{"formula": "NbMoCoAl₉", "sg": "P312", "case": "substitutional zinc on the aluminum site (site 3 of 4), 1 of 27 replaced", "xc": "HSE03", "DOS near E_F (about ±0.4 eV) [states/eV per atom]": 0.475}
{"formula": "Mo2CrMn3", "sg": "R-3m", "case": "V substituting for Cr, 1 in 4", "xc": "r2SCAN", "a-axis length [Å]": 4.751, "cell length c [Å]": 11.41, "avg. dopant–NN distance (6 neighbors) [Å]": 2.367, "relative variation of the volume per atom [%]": 0.579}
{"formula": "PtCu2", "sg": "P-3m1", "case": "(10-10) surface, 6.9 Å film", "xc": "TM", "E_vac − E_F [eV]": 4.99}
{"formula": "Ir₃Si", "sg": "I4/mcm", "case": "substitutional hafnium on the iridium site (13-fold site), 1 of 24 replaced", "xc": "r2SCAN", "remark": "doubtful", "substitution energy E_sub [eV]": -1.50}
{"formula": "IrIn₅", "sg": "I4/mcm", "case": "neutral boron interstitial defect, 24-atom simulation cell", "xc": "LDA", "DOS near E_F (about ±0.4 eV) [states/eV per atom]": 0.285}
{"formula": "MgIrP", "sg": "P21/c", "case": "(010) surface, 10.3 Å film", "xc": "v2-sregTM", "E_vac − E_F [eV]": 4.46}
{"formula": "Hf₄GeC₂P (11-20) surface", "sg": "P-6m2", "case": "6.6 Å slab", "xc": "r2SCAN", "calculated VBM–CBM gap [eV]": 0.00}
{"formula": "NiAu₄ (110) surface", "sg": "I4/m", "case": "13.4 Å slab", "xc": "r2SCAN", "surface formation energy [J/m2]": 1.20}
{"formula": "TaW₂MoS₈", "sg": "P1", "case": "neutral sulfur monovacancy (site 6 of 8), 24-atom simulation cell", "xc": "HSE06+D3(BJ)", "remark": "doubtful: the average over energy may be far from the value at the Fermi level itself, and can even change the other way", "DOS near E_F (about ±0.4 eV) [states/eV per atom]": 0.075}
{"formula": "Au2Cu2Sn", "sg": "P4/mbm", "case": "Pb substituting for Sn, 1 in 6", "xc": "r2SCAN", "substitution energy E_sub [eV]": 0.22}
{"formula": "chalcopyrite AgAlTe₂", "xc": "HSE06", "density ρ [g/cm³]": 5.262, "nearest-neighbor distance averaged over all atoms [Å]": 2.674, "a-axis length [Å]": 6.379, "cell length c [Å]": 12.10, "average distance from Ag to its 4 nearest neighbors [Å]": 2.806, "experimental value": "a = 6.3 Å (chalcopyrite, 300 K)"}
{"formula": "SnPtGe", "sg": "F-43m", "case": "neutral germanium monovacancy, 24-atom simulation cell, with respect to the elemental phases", "xc": "HSE06", "remark": "doubtful: it includes the strain energy of another functional's geometry", "E_f [eV]": 0.38}
{"formula": "Ta4Mo2C5", "sg": "C2", "xc": "PET-MAD-S 1.6 (machine-learned potential)", "bulk elastic modulus [GPa]": 203}
{"formula": "InGa₃N₂As₂", "sg": "R3m", "case": "substitutional silicon on the nitrogen site (next to 3 Ga and 1 In), 1 of 8 replaced", "xc": "HSE06", "calculated occupied-unoccupied gap [eV]": 0.000}
{"formula": "In3Ga2As2Sb3", "sg": "F222", "case": "Cd substituting for In (next to 4 As), 1 in 9", "xc": "PET-MAD-S 1.6 (machine-learned potential)", "substitution energy E_sub [eV]": 0.58}
{"formula": "Pb₂PdCl₆ (001) surface", "sg": "P2₁/c", "case": "8.1 Å slab", "xc": "HSE06", "surface formation energy [J/m2]": 0.12}